Crystal  Space group  Theory  Result
NiTaO(PO4)2  Pnma  r²SCAN+U  absolute value of the spin moment μS at the Ni site (SOC included) 1.80 Bohr magnetons
MnCoRuSb  F-43m, cubic  r2SCAN  absolute value of the spin moment μS at the Mn site (SOC included) 3.62 Bohr magnetons; absolute value of the spin moment μS at the Co site (SOC included) 1.39 Bohr magnetons; absolute value of the spin moment μS at the Ru site (SOC included) 0.16 Bohr magnetons; total spin magnetization with SOC 5.01 μB per formula unit
Hf2MnFe5B2  P4/mbm, tetragonal  r2SCAN  absolute value of the spin moment μS at the Hf site (SOC included) 0.31 Bohr magnetons; absolute value of the spin moment μS at the Mn site (SOC included) 3.27 Bohr magnetons; total spin magnetization with SOC 10.19 μB per formula unit
Ni2InSbO6  R3, rhombohedral  r²SCAN+U  absolute value of the spin moment μS at the Ni site (SOC included) 1.68 Bohr magnetons
Ba4PuNb3O12  Im-3m, cubic  r2SCAN  absolute value of the spin moment μS at the Pu site (SOC included) 3.86 Bohr magnetons; absolute value of the spin moment μS at the Nb site (SOC included) 0.31 Bohr magnetons; total spin magnetization with SOC 6.61 μB per formula unit
K3Pu(BO3)2  C2/m, monoclinic  r2SCAN  absolute value of the spin moment μS at the Pu site (SOC included) 4.28 Bohr magnetons; total spin magnetization with SOC 4.86 μB per formula unit
MoPd6Au  P4/mmm  r2SCAN  absolute value of the spin moment μS at the Mo site (SOC included) 0.22 Bohr magnetons
Fe4Rh4Pt5  I4/m, tetragonal  r2SCAN  absolute value of the spin moment μS at the Fe site (SOC included) 3.41 Bohr magnetons; absolute value of the spin moment μS at the Rh site (SOC included) 0.78 Bohr magnetons; absolute value of the spin moment μS at the Pt site (SOC included) 0.38 Bohr magnetons; total spin magnetization with SOC 18.17 μB per formula unit
Rb2PtO2  I4/mmm, tetragonal  r2SCAN  absolute value of the spin moment μS at the Pt site (SOC included) 0.69 Bohr magnetons; absolute value of the spin moment μS at the O site (SOC included) 0.43 Bohr magnetons
CaMnIrP2  I-4m2, tetragonal  r2SCAN  absolute value of the spin moment μS at the Mn site (SOC included) 3.22 Bohr magnetons
BiCrSbO6  P42nm  r²SCAN+U  absolute value of the spin moment μS at the Cr site (SOC included) 2.38 Bohr magnetons
La2PuO6  Immm, orthorhombic  r2SCAN  absolute value of the spin moment μS at the Pu site (SOC included) 1.97 Bohr magnetons; total spin magnetization with SOC 1.90 μB per formula unit
Rb4Ac3NpTe8  R-3m, rhombohedral  r²SCAN+rVV10  absolute value of the spin moment μS at the Np site (SOC included) 3.75 Bohr magnetons; total spin magnetization with SOC 3.88 μB per formula unit
Rb2Np(PO4)2  P-3, trigonal  r2SCAN  absolute value of the spin moment μS at the Np site (SOC included) 2.50 Bohr magnetons
Ag3AmS3  R-3, rhombohedral  r2SCAN  absolute value of the spin moment μS at the Am site (SOC included) 5.76 Bohr magnetons; total spin magnetization with SOC 5.85 μB per formula unit
K3InNp2O9  P-3m1, trigonal  r2SCAN  absolute value of the spin moment μS at the Np site (SOC included) 0.95 Bohr magnetons
Na2YPuO4  P2/m, monoclinic  r²SCAN+U  absolute value of the spin moment μS at the Pu site (SOC included) 4.23 Bohr magnetons
BiMnVO5  P-1  r²SCAN+U  absolute value of the spin moment μS at the Mn site (SOC included) 4.16 Bohr magnetons
Co2Pd3Pt  C2/m, monoclinic  r2SCAN  absolute value of the spin moment μS at the Co site (SOC included) 2.24 Bohr magnetons; absolute value of the spin moment μS at the Pt site (SOC included) 0.41 Bohr magnetons; total spin magnetization with SOC 5.46 μB per formula unit
PaP2O6F2  P-3m1, trigonal  r²SCAN+rVV10  absolute value of the spin moment μS at the Pa site (SOC included) 0.75 Bohr magnetons; total spin magnetization with SOC 0.93 μB per formula unit
Ba3NpNb2O9  P-3m1, trigonal  r2SCAN  absolute value of the spin moment μS at the Np site (SOC included) 2.41 Bohr magnetons; absolute value of the spin moment μS at the Nb site (SOC included) 0.07 Bohr magnetons
K3Sr2PuO6  C2/m, monoclinic  r2SCAN  absolute value of the spin moment μS at the Pu site (SOC included) 2.59 Bohr magnetons
K2WOCl5  I4mm, tetragonal  r²SCAN+U+rVV10  absolute value of the spin moment μS at the W site (SOC included) 0.32 Bohr magnetons
Fr2AgNiF6  I4/mmm  r²SCAN+U  absolute value of the spin moment μS at the Ag site (SOC included) 0.48 Bohr magnetons; absolute value of the spin moment μS at the Ni site (SOC included) 1.63 Bohr magnetons; total spin magnetization with SOC 1.00 μB per formula unit
RbLiHg2F8  P-1, triclinic  r2SCAN  absolute value of the spin moment μS at the Hg site (SOC included) 0.33 Bohr magnetons; absolute value of the spin moment μS at the F site (SOC included) 0.15 Bohr magnetons
CrPd2Pt8  C2/m  r2SCAN  absolute value of the spin moment μS at the Cr site (SOC included) 2.90 Bohr magnetons
CaTaWO6  P4_2nm, tetragonal  r²SCAN+U  absolute value of the spin moment μS at the W site (SOC included) 0.42 Bohr magnetons; total spin magnetization with SOC 0.98 μB per formula unit
K3NpSi2O8  C2/m  r2SCAN  absolute value of the spin moment μS at the Np site (SOC included) 1.67 Bohr magnetons; total spin magnetization with SOC 1.88 μB per formula unit
Mn2Sn(PO4)3  R-3c, rhombohedral  r²SCAN+U  absolute value of the spin moment μS at the Mn site (SOC included) 3.78 Bohr magnetons; total spin magnetization with SOC 9.00 μB per formula unit
Hf3Zr3FeBi2  P-62m, hexagonal  r2SCAN  absolute value of the spin moment μS at the Fe site (SOC included) 1.91 Bohr magnetons
Cs2KPtO2  Pnnm, orthorhombic  r²SCAN+rVV10  absolute value of the spin moment μS at the Pt site (SOC included) 0.33 Bohr magnetons; absolute value of the spin moment μS at the O site (SOC included) 0.16 Bohr magnetons; total spin magnetization with SOC 0.80 μB per formula unit
Mn2Ni3Ir3  Pmmm, orthorhombic  r2SCAN  absolute value of the spin moment μS at the Mn site (SOC included) 3.34 Bohr magnetons; absolute value of the spin moment μS at the Ir site (SOC included) 0.13 Bohr magnetons; total spin magnetization with SOC 7.76 μB per formula unit